Formula, Symmetry, System, Theory, Remark, Result
Be2HgPbTe4, "P3m1, #156", -, PET-MAD-S 1.6 (machine-learned potential), without LO-TO splitting, highest optical phonon frequency at Γ 439 1/cm
InPdTi, "P6_3/mmc, #194", -, DFT (PBEsol), -, "DOS within ~0.2 eV of EF 0.753 states/eV per atom; direction-averaged Drude plasma frequency 4.432 eV; ħω_p,ab 2.763 eV; Drude plasma energy ħω_p along the c axis 6.607 eV; (ρλ)_avg over directions 10.89 10⁻¹⁶ Ω m²; ρ0λ within the basal plane 24.49 10⁻¹⁶ Ω m²"
Al2B3N5, "I-4m2, #119", 4 GPa, r2SCAN+D4, without LO-TO splitting, highest optical phonon frequency at Γ 1157 1/cm
MgAu2ZnAl, P3m1, -, SevenNet-0 (machine-learned potential), -, formation enthalpy -0.44 eV/atom
MgCa2Te3, "P-3m1, #164", -, hybrid DFT (HSE06), -, calculated bandgap energy 2.45 eV
Ba2BiTaO6, C2/m, +1% uniaxial strain along [001], PET-OMat-S (machine-learned potential), -, strain energy per atom 0.765 meV per atom; uniaxial stress σ (positive in tension) 1.530 GPa
CuPO2, I-42d, on the lattice of CuBO2, hybrid DFT (HSE06), -, calculated bandgap energy 0.00 eV
H4GeNCl3, "R3, #146", -, DFT (LDA), -, V/N 15.8 Å^3/atom